CCSD(T)//ωB97X-D3(BJ) run on gas-phase dissociative ionization e⁻ + TiF(NMe2) → Ti(NMe2) + F⁺ + 2 e⁻ (remark: not checked against measurements; a ground state's spin is unsure) finished: thermodynamic threshold (T = 0 K) = 24.00 eV
PBE0-D3(BJ)//ωB97X-D3(BJ) run on dissociative attachment process e + IrOCl → O⁻ + IrCl in the gas phase (remark: not checked against measurements) finished: thermodynamic threshold (T = 0 K) = 3.70 eV
r²SCAN-D4//ωB97X-D3(BJ) run on gas-phase dissociative ionization e⁻ + BMe(PH3) → BMe + PH3⁺ + 2 e⁻ (remark: not checked against measurements; a ground state's spin is unsure) finished: thermodynamic threshold (T = 0 K) = 10.51 eV
ωB97M-V//ωB97X-D3(BJ) run on gas-phase ion-pair formation e⁻ + TaF5(OMe2) → TaF5⁻ + Me2O⁺ + e⁻ (remark: not checked against measurements) finished: thermodynamic threshold (T = 0 K) = 9.68 eV
ωB97M-V//ωB97X-D3(BJ) run on gas-phase ion-pair formation e⁻ + PH2(NEt2) → PH2⁻ + NEt2⁺ (rearranged) + e⁻ (remark: not checked against measurements) finished: thermodynamic threshold (T = 0 K) = 6.63 eV
r²SCAN-D4//ωB97X-D3(BJ) run on gas-phase dissociative electron attachment e⁻ + InMe2(OH) → InMe(OH) + CH3⁻ (remark: not checked against measurements) finished: thermodynamic threshold (T = 0 K) = 2.46 eV
r²SCAN-D4//ωB97X-D3(BJ) run on dissociative attachment process e + RuO2I → O⁻ + RuOI in the gas phase (remark: not checked against measurements; a ground state's spin is unsure) finished: thermodynamic threshold (T = 0 K) = 3.89 eV
ωB97M-V//ωB97X-D3(BJ) run on gas-phase ion-pair formation e⁻ + AlMe2(PH3) → AlMe(PH3)⁺ + CH3⁻ + e⁻ (remark: not checked against measurements) finished: thermodynamic threshold (T = 0 K) = 8.69 eV
ωB97M-V//ωB97X-D3(BJ) run on dissociative attachment process e + IrH2F → F⁻ + IrH2 in the gas phase (remark: not checked against measurements) finished: thermodynamic threshold (T = 0 K) = 0.73 eV
r²SCAN-D4//ωB97X-D3(BJ) run on gas-phase dissociative electron attachment e⁻ + Ru(EtCp)(dmpd) → Ru(EtCp)⁻ + dmpd, dmpd: 2,4-dimethylpentadienyl (remark: not checked against measurements; a ground state's spin is unsure) finished: thermodynamic threshold (T = 0 K) = 4.44 eV
B2GP-PLYP-D3(BJ)//ωB97X-D3(BJ) run on the gas-phase ion-pair formation e⁻ + SnCl2(NH2) → SnCl2⁺ + NH2⁻ + e⁻ (remark: not checked against measurements) finished: thermodynamic threshold (T = 0 K) = 10.51 eV
ωB97M-V//ωB97X-D3(BJ) run on gas-phase electron-impact dissociative ionization IrOF3 + e⁻ → O⁺ + IrF3 + 2e⁻ (remark: not checked against measurements) finished: thermodynamic threshold (T = 0 K) = 17.48 eV
ωB97M-V//ωB97X-D3(BJ) run on gas-phase electron-impact dissociative ionization Si2Br6 + e⁻ → Br⁺ + SiBr3SiBr2 + 2e⁻, parent molecule: hexabromodisilane (remark: not checked against measurements) finished: thermodynamic threshold (T = 0 K) = 15.46 eV
PBE0-D3(BJ)//ωB97X-D3(BJ) run on electron-induced heterolytic cleavage GeH3Cl → GeH2Cl⁺ + H⁻ in the gas phase (remark: not checked against measurements) finished: thermodynamic threshold (T = 0 K) = 10.81 eV
ωB97M-V//ωB97X-D3(BJ) run on gas-phase electron-impact dissociative ionization CH3CCl3 + e⁻ → CH3⁺ + CCl3 + 2e⁻, parent molecule: 1,1,1-trichloroethane finished: thermodynamic threshold (T = 0 K) = 13.41 eV
PBE0-D3(BJ)//ωB97X-D3(BJ) run on gas-phase dissociative ionization e⁻ + Ta(NtBu)(NH2)3 → Ta(NtBu)(NH2)2⁺ + NH2 + 2 e⁻ (remark: not checked against measurements) finished: thermodynamic threshold (T = 0 K) = 10.56 eV
B2GP-PLYP-D3(BJ)//ωB97X-D3(BJ) run on reaction W(CO)4(NH3)(g) + e⁻ → W(CO)4⁺(g) + NH3(g) + 2e⁻ (remark: not checked against measurements) finished: thermodynamic threshold (T = 0 K) = 9.92 eV
PBE0-D3(BJ)//ωB97X-D3(BJ) run on gas-phase ion-pair formation e⁻ + Hf(NMe2)3(OiPr) → Hf(NMe2)2(OiPr)⁺ + NMe2⁻ + e⁻ (remark: not checked against measurements) finished: thermodynamic threshold (T = 0 K) = 8.90 eV
CCSD(T)//ωB97X-D3(BJ) run on dissociative attachment process e + PF2Cl → F⁻ + PFCl in the gas phase (remark: not checked against measurements) finished: thermodynamic threshold (T = 0 K) = 1.97 eV
r²SCAN-D4//ωB97X-D3(BJ) run on the gas-phase dissociative electron attachment e⁻ + MoCp2(OMe) → MoCp2⁻ + OCH3 (remark: not checked against measurements) finished: thermodynamic threshold (T = 0 K) = 2.16 eV
CCSD(T)//ωB97X-D3(BJ) run on Pt(OH)2⁻ + O dissociation channel of electron attachment to an isolated PtO(OH)2 molecule (remark: not checked against measurements; some of this molecule's thresholds have a large triples correction) finished: thermodynamic threshold (T = 0 K) = 0.62 eV
PBE0-D3(BJ)//ωB97X-D3(BJ) run on I-atom loss on electron ionization of gaseous AlI3 (products: AlI2⁺ + I + 2 e⁻) (remark: not checked against measurements) finished: thermodynamic threshold (T = 0 K) = 10.56 eV
r²SCAN-D4//ωB97X-D3(BJ) run on dissociative attachment process e + NbF4Cl → F⁻ + NbF3Cl in the gas phase (remark: not checked against measurements) finished: thermodynamic threshold (T = 0 K) = 2.07 eV
PBE0-D3(BJ)//ωB97X-D3(BJ) run on gas-phase DEA reaction e⁻ + IrS → Ir + S⁻ (remark: not checked against measurements; includes a large, rough spin-orbit shift) finished: thermodynamic threshold (T = 0 K) = 2.14 eV
ωB97M-V//ωB97X-D3(BJ) run on electron-induced heterolytic cleavage OsOF2 → OsF2⁺ + O⁻ in the gas phase (remark: not checked against measurements) finished: thermodynamic threshold (T = 0 K) = 13.99 eV
ωB97M-V//ωB97X-D3(BJ) run on gas-phase dissociative electron attachment e⁻ + SnPhCl3 → SnPhCl2 + Cl⁻ (remark: not checked against measurements) finished: thermodynamic threshold (T = 0 K) = 0.18 eV
PBE0-D3(BJ)//ωB97X-D3(BJ) run on electron-induced breakup of a free RuO2H2 molecule into structurally rearranged Ru(O)H2⁺, a neutral oxygen atom and 2 outgoing electrons (remark: not checked against measurements) finished: thermodynamic threshold (T = 0 K) = 13.07 eV
r²SCAN-D4//ωB97X-D3(BJ) run on the gas-phase ion-pair formation e⁻ + GeCl2(OtBu) → GeCl(OtBu)⁺ + Cl⁻ + e⁻ (remark: not checked against measurements) finished: thermodynamic threshold (T = 0 K) = 7.50 eV
B2GP-PLYP-D3(BJ)//ωB97X-D3(BJ) run on electron-induced heterolytic cleavage SbO2(OH) → SbO(OH)⁺ + O⁻ in the gas phase (remark: not checked against measurements) finished: thermodynamic threshold (T = 0 K) = 10.69 eV
ωB97M-V//ωB97X-D3(BJ) run on electron-induced heterolytic cleavage BiI2 → BiI⁺ + I⁻ in the gas phase (remark: not checked against measurements) finished: thermodynamic threshold (T = 0 K) = 6.53 eV
PBE0-D3(BJ)//ωB97X-D3(BJ) run on gas-phase dissociative electron attachment e⁻ + ZnEt(iBu) → Zn(iBu)⁻ + C2H5 (remark: not checked against measurements) finished: thermodynamic threshold (T = 0 K) = 1.99 eV
PBE0-D3(BJ)//ωB97X-D3(BJ) run on dissociative attachment process e + SnFBr → Br⁻ + SnF in the gas phase (remark: not checked against measurements) finished: thermodynamic threshold (T = 0 K) = 0.23 eV